amorphous InGaZnO4 (cooled at 3 K/ps), O atom (bonded to 2 Ga and 1 Zn; 2.52 Å from the defect) at an O vacancy (charge 0; the missing O was bonded to 3 Ga; nearest metals Ga at 1.7 Å, Ga at 1.9 Å, Ga at 2.4 Å, Ga at 2.8 Å and Zn at 3.3 Å) by DFT (r2SCAN) (remark: not checked against measurements; a learned potential made the glass; with the core hole its sign may differ) → initial-state O 1s core-level shift (CLS) from the mean O binding energy in the defect-free film 0.19 eV, initial-state ΔBE(O 1s) vs. the same atom without the defect -0.04 eV